First-principles data

Crystal; Space group; Case; Theory; Remark; Result
CaZrRuO6; P-31c; T = 300 K; DFT-r2SCAN; -; "ω at 50% κph accumulation 56 1/cm; ω at 90% κph accumulation 168 1/cm"
Na2Mg(CO3)2; R-3; -; DFT-r2SCAN; without LO-TO splitting; maximum zone-center phonon frequency (no LO-TO splitting) 1451 1/cm
ordered Hg0.5Zn0.5Se; Pna21; conduction-band electrons; HSE06 + spin-orbit coupling; -; "maximum S²σ/τ at 300 K 1.1 ×10¹⁰ W/(m K² s); maximum S²σ/τ at 600 K 3.1 ×10¹⁰ W/(m K² s); maximum S²σ/τ at 900 K 5.6 ×10¹⁰ W/(m K² s)"
B4 ZnO; -; valence-band holes; HSE06 + spin-orbit coupling; -; "maximum S²σ/τ at 300 K 14 ×10¹⁰ W/(m K² s); maximum S²σ/τ at 600 K 39 ×10¹⁰ W/(m K² s); maximum S²σ/τ at 900 K 63 ×10¹⁰ W/(m K² s)"
FeAsP; P21/c; -; r2SCAN + spin-orbit coupling; The undoped crystal's own electrons and holes change the coefficient by 10 μV/K or more up to 10¹⁹ per cm³ at 600 K and up to 10²⁰ at 900 K, and the second set's often at heavier doping and lower temperature too. Those values, of which some even have their sign reversed, hang on the gap, and on giving electrons and holes the same relaxation time. r2SCAN usually makes a gap too narrow; "thermopower of the undoped material at 300 K assuming DOS-proportional scattering -744 μV/K; thermopower of the undoped material at 600 K assuming DOS-proportional scattering -432 μV/K; thermopower of the undoped material at 900 K assuming DOS-proportional scattering -310 μV/K"
CsYTe3O8; R-3; -; DFT-r2SCAN; "has imaginary modes; without LO-TO splitting"; maximum zone-center phonon frequency (no LO-TO splitting) 834 1/cm
Li2TeO4; P4122; holes; r2SCAN + spin-orbit coupling; The holes are so heavy that they may hop rather than move in bands, which the calculation assumes; "absolute Seebeck coefficient S(T = 900 K) at doping level N = 1e+18 cm⁻³ 869 μV/K; absolute Seebeck coefficient S(T = 900 K) at doping level N = 1e+19 cm⁻³ 671 μV/K; absolute Seebeck coefficient S(T = 900 K) at doping level N = 1e+20 cm⁻³ 473 μV/K; absolute Seebeck coefficient S(T = 900 K) at doping level N = 1e+21 cm⁻³ 275 μV/K"
NaZr2TiF11; C2/m; -; r2SCAN+U; "has imaginary modes; without LO-TO splitting"; maximum zone-center phonon frequency (no LO-TO splitting) 608 1/cm
Ca4Se3S; P4/mmm; holes; HSE06 + spin-orbit coupling; -; "absolute Seebeck coefficient S(T = 900 K) at doping level N = 1e+18 cm⁻³ 630 μV/K; absolute Seebeck coefficient S(T = 900 K) at doping level N = 1e+19 cm⁻³ 432 μV/K; absolute Seebeck coefficient S(T = 900 K) at doping level N = 1e+20 cm⁻³ 241 μV/K; absolute Seebeck coefficient S(T = 900 K) at doping level N = 1e+21 cm⁻³ 91 μV/K"
Sc2(SeO3)2(SeO4); P21/c; valence-band holes; DFT-HSE06; The holes are so heavy that they may hop rather than move in bands, which the calculation assumes; "absolute Seebeck coefficient S(T = 600 K) at doping level N = 1e+18 cm⁻³ 746 μV/K; absolute Seebeck coefficient S(T = 600 K) at doping level N = 1e+19 cm⁻³ 547 μV/K; absolute Seebeck coefficient S(T = 600 K) at doping level N = 1e+20 cm⁻³ 348 μV/K; absolute Seebeck coefficient S(T = 600 K) at doping level N = 1e+21 cm⁻³ 148 μV/K"
Bi2MgPdO6; P21/c; -; DFT-r2SCAN; without LO-TO splitting; maximum zone-center phonon frequency (no LO-TO splitting) 606 1/cm
InAsO3; R3m; at 600 K; DFT-r2SCAN; -; "lattice component of thermal conductivity (κl) 3.2 W/m·K; lattice thermal conductivity κ_pure of isotopically pure material 3.2 W/m·K; lattice contribution to the thermal conductivity with 100 nm grains 2.3 W/m·K; phononic thermal diffusivity 1.3 mm²/s; constant-volume heat capacity 2.47 MJ/(m³ K); heat-capacity-weighted anharmonic linewidth-to-frequency ratio in percent 7.8"
Hf2Ni; I4/mcm; -; DFT-r2SCAN; -; "temperature coefficient of resistivity at 300 K 0.35 % per K; specific electrical resistance at 77 K 23 μΩ-cm; ρ_wire (8 nm, 300 K, best of three axes) 110 μΩ-cm; current-weighted electron mean free path at 300 K 3.2 nm; Drude scattering time τ at 300 K 11 fs; Wiedemann–Franz electronic thermal conductivity at 300 K 6.5 W/m·K"
PtGa; P213; -; r2SCAN + spin-orbit coupling; The undoped crystal's own electrons and holes change the coefficient by 10 μV/K or more up to 10²¹ per cm³ at 300 K, up to 10²¹ at 600 K and up to 10²¹ at 900 K, and the second set's often at heavier doping and lower temperature too. Those values hang on the overlap, and on giving electrons and holes the same relaxation time. HSE06 gives these bands no gap; "undoped Seebeck coefficient at 300 K 17 μV/K; undoped Seebeck coefficient at 600 K 30 μV/K; undoped Seebeck coefficient at 900 K 36 μV/K"
ZnSnAs2; P-4m2; -; r2SCAN+rVV10; -; "Zn-projected ⟨ωph⟩ 150 1/cm; Sn-projected ⟨ωph⟩ 136 1/cm; As-projected ⟨ωph⟩ 174 1/cm"
CrVO4-type TlPO4; -; valence-band holes; r2SCAN + spin-orbit coupling; -; "absolute Seebeck coefficient S(T = 300 K) at doping level N = 1e+18 cm⁻³ 589 μV/K; absolute Seebeck coefficient S(T = 300 K) at doping level N = 1e+19 cm⁻³ 393 μV/K; absolute Seebeck coefficient S(T = 300 K) at doping level N = 1e+20 cm⁻³ 216 μV/K; absolute Seebeck coefficient S(T = 300 K) at doping level N = 1e+21 cm⁻³ 94 μV/K"
CaRh2Si2; I4/mmm; -; r2SCAN + spin-orbit coupling; The undoped crystal's own electrons and holes change the coefficient by 10 μV/K or more up to 10²¹ per cm³ at 300 K, up to 10²¹ at 600 K and up to 10²¹ at 900 K, and the second set's often at heavier doping and lower temperature too. Those values hang on the overlap, and on giving electrons and holes the same relaxation time. HSE06 gives these bands no gap; "thermopower of the undoped material at 300 K assuming DOS-proportional scattering 5 μV/K; thermopower of the undoped material at 600 K assuming DOS-proportional scattering 8 μV/K; thermopower of the undoped material at 900 K assuming DOS-proportional scattering 9 μV/K"
Li2CaGeO4; I-42m; -; DFT-r2SCAN; -; "powder d_eff 0.65 pm/V; maximum SHG coefficient d for parallel pump and harmonic polarizations 0.88 pm/V; Miller coefficient 0.068 pm/V"
Bi6SnSe10; R-3m; -; r2SCAN+rVV10; without LO-TO splitting; maximum zone-center phonon frequency (no LO-TO splitting) 182 1/cm
RhSi3P3; P21; conduction-band electrons; r2SCAN + spin-orbit coupling; -; "absolute Seebeck coefficient S(T = 300 K) at doping level N = 1e+18 cm⁻³ -577 μV/K; absolute Seebeck coefficient S(T = 300 K) at doping level N = 1e+19 cm⁻³ -380 μV/K; absolute Seebeck coefficient S(T = 300 K) at doping level N = 1e+20 cm⁻³ -195 μV/K; absolute Seebeck coefficient S(T = 300 K) at doping level N = 1e+21 cm⁻³ -60 μV/K"
InGaIrO6; P-31c; T = 300 K; DFT-r2SCAN; -; "lattice component of thermal conductivity (κl) 10 W/m·K; lattice thermal conductivity κ_pure of isotopically pure material 10 W/m·K; lattice contribution to the thermal conductivity with 100 nm grains 5.8 W/m·K; phononic thermal diffusivity 3.7 mm²/s; constant-volume heat capacity 2.74 MJ/(m³ K); heat-capacity-weighted anharmonic linewidth-to-frequency ratio in percent 1.3"
In2Ga4O9; P-3c1; T = 300 K; DFT-r2SCAN; -; "cubic anharmonicity of the forces at classical thermal amplitudes as a percentage of the harmonic term 14; Γ_4ph as a percentage of Γ_total for heat-carrying phonons 7; percentage of κ_lat carried by phonon coherences 10"
CaAl4O7; C2/c; valence-band holes; HSE06 + spin-orbit coupling; -; "maximum S²σ/τ at 300 K 14 ×10¹⁰ W/(m K² s); maximum S²σ/τ at 600 K 19 ×10¹⁰ W/(m K² s); maximum S²σ/τ at 900 K 22 ×10¹⁰ W/(m K² s)"
CaYbInS4; Pnma; at 600 K; r2SCAN+rVV10; -; "lattice component of thermal conductivity (κl) 1.7 W/m·K; lattice thermal conductivity κ_pure of isotopically pure material 1.7 W/m·K; lattice contribution to the thermal conductivity with 100 nm grains 1.2 W/m·K; phononic thermal diffusivity 1.1 mm²/s; constant-volume heat capacity 1.60 MJ/(m³ K); heat-capacity-weighted anharmonic linewidth-to-frequency ratio in percent 3.7"